DFT results

* SbB3N4 in Pmm2: PBE+D3(BJ) volume 13 Å³ per atom
* Mg2TiSn3O10 in Cm: DFT-LDA mean electron effective mass 0.47 electron masses
* Cd3Mg3S5Se in P3m1: MACE-MPA-0 (machine-learned potential) lowest optical phonon at the zone centre (negative if imaginary) 27.08 cm⁻¹
* ordered Cd0.5Hg0.5S in Ima2: AM05 volume 25 Å³ per atom
* ordered Co2Si0.75Ge0.25 in Pm, [010] axis strained uniaxially by -3%: WC spin polarisation near the Fermi level -4.87 %, largest spin moment on one atom 0.247 μB
* Pt2ZnAg in P4/mmm: MACE-MPA-0 (machine-learned potential) elastic constant C44 67.75 GPa
* W2MoSi4Ge2 in C2, biaxially strained by -3.6% in the (001) plane, cell otherwise fixed: LAK theoretical smallest direct gap 0.812 eV
* O3-NaCoO2 in R-3m: GW (G0W0 from PBE) theoretical smallest direct gap 1.765 eV
* BaSrMg4As4 in P-3m1: revPBE theoretical band gap 1.2 eV
* Cr4AlC3 in P63/mmc: DFT (PBE) largest spin moment on one atom 1.240 μB
* Ta2SiGe in Pmmm, at 1.5 GPa: DFT (PBE) lattice constant a 3.569 Å, lattice constant b 3.836 Å, lattice constant c 4.761 Å, density 11.79 g/cm³, mean distance to the nearest neighbour 2.620 Å, shortest distance from Ge to its first shell of neighbours 2.620 Å
* In6P5As in P-4m2: SevenNet-0 (machine-learned potential) volume 27 Å³ per atom
* ordered Hf0.5Zr0.5O2 in P2_1: PBE0@PBE theoretical smallest direct gap 6.489 eV
* ScGa2In3N6 in C2/m, [001] axis strained uniaxially by +3%: PBE0 theoretical band gap 2.6 eV
* ordered Ge0.2Si0.8C in P3m1: optB88-vdW hole mass (harmonic mean over directions) 0.564 m_e
* AgCuCoSn in F-43m: DFT-LDA density of states within about 0.2 eV of the Fermi level 0.708 states/eV per atom, mean Fermi velocity 4.723 10⁵ m/s, largest spin moment on one atom 0.000 μB
* InSbS3, nanosheet: DFT (PBEsol) (remark: doubtful) electron affinity 5.3 eV
* Ba2TiSnO6 in P4/mmm, under biaxial strain of +3% in the (001) plane: DFT (PBEsol) lattice constant a 4.189 Å, lattice constant c 7.953 Å, density 6.391 g/cm³, mean distance to the nearest neighbour 2.187 Å, shortest distance from Ti to its first shell of neighbours 1.913 Å, longest distance from Ti to its first shell of neighbours 2.095 Å
* TiCo2Ni in P4/mmm, under biaxial strain of -0.8% in the (100) plane: DFT (PBEsol) theoretical band gap 0.0 eV
* GaAlPSb in Pmm2: SevenNet-0 (machine-learned potential) (remark: without LO-TO splitting) highest zone-center phonon frequency 370 cm⁻¹
* RuIn3 in P4_2/mnm: HSE06@PBE theoretical band gap 0.6 eV
* rock-salt PbTe in Fm-3m: DFT (PBEsol) density 8.367 g/cm³, mean distance to the nearest neighbour 3.215 Å, lattice constant a 6.429 Å, mean distance from the Te site to its 6 nearest neighbours 3.215 Å [experiment: density = 8.16 g/cm³ (altaite, 293 K), a = 6.454 Å (300 K)]
* CsCl-type CoGa, [110] axis strained uniaxially by -3.6%: DFT (PBE) density 8.993 g/cm³, mean distance to the nearest neighbour 2.474 Å, shortest distance from Ga to its first shell of neighbours 2.474 Å, longest distance from Ga to its first shell of neighbours 2.510 Å, mean transverse strain 1.530 %
* K2Si2O5 in I4_1/a, under biaxial strain of -2% in the (110) plane: DFT (PBEsol) theoretical band gap 4.5 eV
* tetragonal LiInO2: DFT (PBEsol) lowest optical phonon at the zone centre (negative if imaginary) 125.8 cm⁻¹
* Ca2ScVO6 in I4/m, under biaxial strain of -2% in the (001) plane: DFT (PBE) lattice constant a 5.336 Å, lattice constant c 8.006 Å, density 3.963 g/cm³, mean distance to the nearest neighbour 2.004 Å, shortest distance from O to its first shell of neighbours 1.859 Å, longest distance from O to its first shell of neighbours 2.084 Å
* WN in P63mc: SCAN density of states within about 0.4 eV of the Fermi level 0.362 states/eV per atom
* NaAu2 in Fd-3m, under biaxial strain of -0.5% in the (001) plane: PET-MAD-S 1.6 (machine-learned potential) (remark: without LO-TO splitting) highest zone-center phonon frequency 200 cm⁻¹
* MnNiO2 in I4_1/amd: DFT (PBE) net magnetic moment 1.5 μB per atom
* Al6Se5S, nanosheet: SCAN (remark: doubtful) hole mass (harmonic mean over directions) 2.529 m_e
* β-Si3N4 in P6_3/m, under biaxial strain of +2% in the (0001) plane: DFT (PBEsol) lattice constant a 7.780 Å, lattice constant c 2.889 Å, density 3.076 g/cm³, mean distance to the nearest neighbour 1.751 Å, shortest distance from Si to its first shell of neighbours 1.750 Å, longest distance from Si to its first shell of neighbours 1.766 Å [experiment: unstrained Si3N4 (β, P63/m): a = 7.608, c = 2.91 Å; unstrained Si3N4 (β, hexagonal, P63/m): density = 3.19 g/cm³ (theoretical density)]
* SnSi5C6 in C2, under biaxial strain of +2.4% in the (100) plane: r2SCAN meta-GGA (remark: doubtful) mean electron effective mass 0.29 electron masses